First-principles data

ScInPbCl6 [P312], in the ScInPbBr6 lattice by HSE06 → frequency of the lowest Γ-point optical mode (negative values denote imaginary frequencies) -31.89 1/cm
Zr2MoN [Immm] by PET-MAD-S 1.6 (machine-learned potential) → frequency of the lowest Γ-point optical mode (negative values denote imaginary frequencies) 139.1 1/cm
TlNbO4 [Pnc2], in the InNbO4 lattice by PBEsol → frequency of the lowest Γ-point optical mode (negative values denote imaginary frequencies) 80.28 1/cm, ⟨ε∞⟩ 6.298, polarization-averaged long-wavelength refractive index 2.510
BaMg2P2 [P-3m1] by PBEsol → frequency of the lowest Γ-point optical mode (negative values denote imaginary frequencies) 106.6 1/cm, average lattice thermal conductivity at 300 K 6.304 W m-1 K-1, in-plane (⊥ c) lattice thermal conductivity at 300 K 6.716 W m-1 K-1, isotopically pure lattice thermal conductivity κ_pure at 300 K, averaged over x, y and z 6.390 W m-1 K-1
Ga3BP4 [R3m] by r2SCAN → frequency of the lowest Γ-point optical mode (negative values denote imaginary frequencies) 73.68 1/cm
cobalt monosilicide [Pnma] by SevenNet-l3i5 (machine-learned potential) → frequency of the lowest Γ-point optical mode (negative values denote imaginary frequencies) 141.3 1/cm
Ca4CoCuAg2N2 [I4/mmm], in the Sr4CoCuAg2N2 lattice by PBEsol → frequency of the lowest Γ-point optical mode (negative values denote imaginary frequencies) 13.76 1/cm
Ti2Ag [I4/mmm], uniaxially strained by +2% along [100] by MACE-MPA-0 (machine-learned potential) → frequency of the lowest Γ-point optical mode (negative values denote imaginary frequencies) 114.1 1/cm
IrAl5 [Pmmm], +2.4% biaxial strain in the (010) plane by HISS → frequency of the lowest Γ-point optical mode (negative values denote imaginary frequencies) 110.9 1/cm
CsMg4Sb3 [P4/mmm] by MACE-MPA-0 (machine-learned potential) → frequency of the lowest Γ-point optical mode (negative values denote imaginary frequencies) 37.70 1/cm
dichlorodifluoromethane [Fdd2], external pressure of 1.5 GPa by rVV10 → frequency of the lowest Γ-point optical mode (negative values denote imaginary frequencies) 12.20 1/cm
ordered CaIn0.5Ga0.5P [P4mm], external pressure of 3 GPa by PBEsol → frequency of the lowest Γ-point optical mode (negative values denote imaginary frequencies) 63.17 1/cm
Lu3AgO6 [P2/m] by PBEsol → frequency of the lowest Γ-point optical mode (negative values denote imaginary frequencies) -151.1 1/cm
BaSnSeTe [Pmm2] by SevenNet-0 (machine-learned potential) → frequency of the lowest Γ-point optical mode (negative values denote imaginary frequencies) 28.07 1/cm
Mo2CrMn3 [R-3m], +1% biaxial strain parallel to (0001) by HSE06 → frequency of the lowest Γ-point optical mode (negative values denote imaginary frequencies) 138.6 1/cm
SnSTe [C2/m], -1.6% biaxial strain parallel to (100) by rev-vdW-DF2 → frequency of the lowest Γ-point optical mode (negative values denote imaginary frequencies) 51.21 1/cm
BiSAt [P21/m], +3% uniaxial strain along [100] by rVV10 → frequency of the lowest Γ-point optical mode (negative values denote imaginary frequencies) 35.47 1/cm
lithium hexafluorotitanate [Fm-3m] by LDA → frequency of the lowest Γ-point optical mode (negative values denote imaginary frequencies) -230.3 1/cm, ⟨ε∞⟩ 2.441, polarization-averaged long-wavelength refractive index 1.562, signed birefringence (nε − nω) 0.000
Ta6C5 [C2/m], +2% biaxial strain parallel to (001) by r2SCAN → frequency of the lowest Γ-point optical mode (negative values denote imaginary frequencies) 104.3 1/cm
Ti2MoAl5 [Pmmm] by MACE-MPA-0 (machine-learned potential) → frequency of the lowest Γ-point optical mode (negative values denote imaginary frequencies) 148.6 1/cm
zinc telluride [P6422], uniaxially strained by +0.75% along [0001] by PET-MAD-S 1.6 (machine-learned potential) → frequency of the lowest Γ-point optical mode (negative values denote imaginary frequencies) 53.70 1/cm
Ru7Rh2 [P-31m] by MACE-MPA-0 (machine-learned potential) → frequency of the lowest Γ-point optical mode (negative values denote imaginary frequencies) 100.5 1/cm
Sc4SnB2Se [P-6m2] by MACE-MPA-0 (machine-learned potential) → frequency of the lowest Γ-point optical mode (negative values denote imaginary frequencies) 48.65 1/cm
barium titanium sulfide [Cmmm] by PET-OMat-S (machine-learned potential) → frequency of the lowest Γ-point optical mode (negative values denote imaginary frequencies) -149.8 1/cm
ordered SnSi1.5Ge0.5C2 [R3m], external pressure of 1.5 GPa by r2SCAN → frequency of the lowest Γ-point optical mode (negative values denote imaginary frequencies) 68.52 1/cm
hexagonal Co2Ge [P63/mmc] by r2SCAN → frequency of the lowest Γ-point optical mode (negative values denote imaginary frequencies) 80.47 1/cm
lutetium oxysulfide [P-3m1] by PBEsol → frequency of the lowest Γ-point optical mode (negative values denote imaginary frequencies) 102.6 1/cm, ⟨ε∞⟩ 5.425, polarization-averaged long-wavelength refractive index 2.329, signed birefringence (nε − nω) -0.029
CsKTe [P4/nmm] by PET-OMAD-S+D3(BJ) (machine-learned potential) → frequency of the lowest Γ-point optical mode (negative values denote imaginary frequencies) 37.60 1/cm
ordered CaCuAs0.5Sb0.5 [P-6m2], -2.4% biaxial strain parallel to (10-10) by r2SCAN → frequency of the lowest Γ-point optical mode (negative values denote imaginary frequencies) 57.30 1/cm
La2Ge2Te [R-3m] by LDA → frequency of the lowest Γ-point optical mode (negative values denote imaginary frequencies) 92.44 1/cm
Ruddlesden-Popper Ba2ZrO4 [I4/mmm], at 9 GPa by SOGGA → frequency of the lowest Γ-point optical mode (negative values denote imaginary frequencies) 97.70 1/cm, ⟨ε∞⟩ 4.680, polarization-averaged long-wavelength refractive index 2.163, signed birefringence (nε − nω) 0.051
NbV2Ga3 [C2/m] by PET-OMAD-S (machine-learned potential) → frequency of the lowest Γ-point optical mode (negative values denote imaginary frequencies) 144.9 1/cm